Simulation summary

1. Co2 La1 O8 Sr3 (No. 38), element: Co: PBEsol+U+V mean U by linear response 8.31 eV, mean V to the ligands by linear response 1.38 eV, d share of the valence-band top by PBEsol+U+V 3 %
2. Cu2 Ni1 O6 Te1 (No. 24), element: Cu: PBEsol+U+V mean U by linear response 9.37 eV, mean V to the ligands by linear response 0.88 eV, d share of the valence-band top by PBEsol+U+V 11 %
3. Li4Ni3Mn3W2O16 (Cm), element: Mn: PBEsol+U+V mean U by linear response 6.94 eV, mean V to the ligands by linear response 1.00 eV, d share of the valence-band top by PBEsol+U+V 19 %
4. Co1 Ni2 O8 P2 (No. 4), element: Ni: PBEsol+U+V mean U by linear response 7.85 eV, mean V to the ligands by linear response 0.84 eV, d share of the valence-band top by PBEsol+U+V 11 %